When TaTcP (Pnma) is calculated with DFT (r2SCAN), the cell volume per atom is 14.3 Å3/atom.